{"formula": "OH-terminated amorphous HfO2 (6.7 OH nm⁻²)", "case": "reaction C4H4N* + H2O → pyrrole + OH* at a full inhibitor layer of pyrrole (bound by pyrrole + OH* → C4H4N* + H2O; 3.3 per nm²), slab cell with a surface area of 1.19 nm²", "xc": "r2SCAN+rVV10", "remark": "one patch of a glass that a learned potential made", "product-state length of the newly formed O–Hf bond [Å]": 2.00}
{"formula": "a-HfF4", "case": "ligand transfer F* + Hhfac → hfac* + HF, which hands hfac to a top Hf atom (originally bonded to 6 F), A = 1.39 nm² per surface cell", "xc": "r2SCAN+rVV10", "remark": "one site of one small amorphous model; the product has a lower form", "O-Hf distance of the newly formed bond in the product [Å]": 1.94}